Calculated properties

- KBa2AsO5 (Immm): SevenNet-l3i5 (machine-learned potential) lowest optical phonon at the zone centre (negative if imaginary) -298.7 cm⁻¹
- Y2In2GaN5 (R-3m), -0.75% biaxial strain in the (10-10) plane: r²SCANh calculated band gap 2.40 eV
- TiMoGeSi3 (C2): MS2 calculated band gap 0.00 eV
- bismuth oxyselenide (I4/mmm), +1% uniaxial strain along [100], other dimensions held: r²SCAN energy relative to the unstrained cell 0.990 meV/atom, uniaxial stress, positive in tension 1.664 GPa
- NaMgSbO4 (I-4), at 20 GPa: r²SCAN (remark: without LO-TO splitting) highest zone-center phonon 773 cm⁻¹
- W3MoN4 (P-6m2): PET-OMAD-S (machine-learned potential) formation energy -0.36 eV per atom
- CuAl7 (Cmmm): PET-MAD-S 1.6 (machine-learned potential) volume 15.2 Å³ per atom
- chalcopyrite zinc germanium arsenide: GW (G0W0@r²SCAN) calculated smallest direct gap 1.162 eV; vs expt.: band gap = 1.15 eV